Simulation summary

Crystal  Symmetry  System  Functional  Remark  Result
strontium trisulfide  Aea2  (010) slab, thickness t = 12.1 Å  HSE  -  ionization energy 5.48 eV
HfZrTiS3Se3  R3  -  PET-OMat-S+D3(BJ) (machine-learned potential)  -  volume 21.9 Å³/atom
In3Bi3Se7S  R3m  -  v2-sregTM  -  density of states within about 0.4 eV of the Fermi level 0.252 states/eV per atom
ordered Mg0.25Zn0.75La  Pmmm  strontium substituting for lanthanum (next to 6 La, 2 Mg and 6 Zn), substituted fraction x = 1/16  r²SCAN  -  lattice constant a 3.820 Å; lattice constant b 5.388 Å; lattice constant c 10.77 Å; mean distance from the doped site to its 14 nearest neighbours 3.554 Å; change in volume per atom 0.595 %
Hf2NiGe2  C2/m  (010) slab, thickness t = 5.9 Å  SG4  -  density of states within about 0.2 eV of the Fermi level 0.854 states/eV per atom
MoPd4  I4/m  neutral palladium vacancy, 30-site supercell  HSE  -  density of states within about 0.4 eV of the Fermi level 0.584 states/eV per atom
Pd7Cu5  C2/m  -  GGA-PBEsol  without LO-TO splitting  highest zone-center phonon frequency 237 cm-1
Mg5Hf3  P4/mmm  -  GGA-PBEsol  -  density of states within about 0.2 eV of the Fermi level 0.653 states/eV per atom
Au6Ag2In  C2/m  (001) surface, 8.2 Å film  r²SCAN  doubtful  work function 4.98 eV
YSi3  I4/mmm  tin substituting for silicon (site 2 of 2), substituted fraction x = 1/24  GGA-PBEsol  -  density of states within about 0.4 eV of the Fermi level 0.383 states/eV per atom
Rb2RuCl4Br2  I4/mmm  (100) surface, 3.6 Å film  GGA-PBEsol  -  net magnetic moment 0.22 μB/atom
Ru2CoNiGe4  Cm  -  GGA-PBEsol  -  density of states within about 0.2 eV of the Fermi level 0.487 states/eV per atom; shear modulus (Hill average) 71.15 GPa; Young's modulus (Hill average) 188.4 GPa; Poisson's ratio (Hill average) 0.324; longitudinal speed of sound in a polycrystal 5.483 km/s; transverse speed of sound in a polycrystal 2.798 km/s
NbW3S5Se3  P3m1  neutral niobium-on-tungsten antisite (site 3 of 3), 36-site supercell  r²SCAN+D3(BJ)  -  mean outward shift of the defect site's first shell of neighbours 0.033 Å; largest shift of a host atom 0.051 Å
Ti2MoGa2  P4/mbm  zinc substituting for gallium, substituted fraction x = 1/12  HSEsol  -  density of states within about 0.4 eV of the Fermi level 0.507 states/eV per atom
ordered CuS0.5Te0.5  I-42d  (110) slab, thickness t = 7.7 Å  r²SCAN  -  density of states within about 0.2 eV of the Fermi level 0.499 states/eV per atom
Sr4Zn2As2BiSb  Cm  -  WC  doubtful: the gap is so narrow that the bands may be inverted  hole mass (harmonic mean over directions) 0.133 m_e
Ba2Ga7Sn  P-4m2  -  vdW-DF-cx  doubtful  density of states within about 0.4 eV of the Fermi level 0.311 states/eV per atom
Pb3Sn2SeTe4  Imm2  -  MACE-MPA-0 (machine-learned potential)  -  lowest optical phonon at the zone centre (negative if imaginary) -31.76 cm⁻¹
Ca2PtAu  P21/m  (010) slab, thickness t = 6.6 Å  GGA-PBEsol  -  surface energy 0.95 J/m2
RuAl2  Fddd  Sb substituting for Al, 1 in 16  r²SCAN  doubtful: the moment doesn't fit the electron count, so bands are partly filled on this k-mesh  net spin moment of the cell 1.868 μB; largest spin moment on one atom 0.299 μB
ZrTi6Sn4  R-3m  neutral tin vacancy (10-fold site), pure-element reservoirs, 33-atom supercell  PET-OMat-S (machine-learned potential)  -  formation energy 3.29 eV
Ta2NiGe  P21/m  (001) slab, thickness t = 13.1 Å  HSE12  -  density of states within about 0.2 eV of the Fermi level 0.404 states/eV per atom
Mg2PdBi  P4/mmm  zinc substituting for magnesium, substituted fraction x = 1/16  HISS  -  density of states within about 0.4 eV of the Fermi level 0.290 states/eV per atom
GeSi2  Pmna  (001) slab, H-terminated 11.0 Å slab  sX-LDA  -  ionization energy 4.97 eV